Calculated properties

Task: estimate the HSE06 result for an O vacancy with 2 H atoms added near the interface between amorphous SiO2 and β-Ga2O3(-201) (1.0 Å into the β-Ga2O3 from interface 1) (remark: one site in one model; the passivant doesn't stay bonded at the defect; includes a wider rearrangement of the stack; not checked against measurements).
Answer: binding energy (positive if bound) relative to 2 separate atoms of interstitial H 5.9 Å into the amorphous SiO2 (Fermi level at the VBM of β-Ga2O3) -0.15 eV and binding energy (positive if bound) relative to 2 separate atoms of interstitial H 5.9 Å into the amorphous SiO2 (Fermi level at mid-gap of β-Ga2O3) -0.15 eV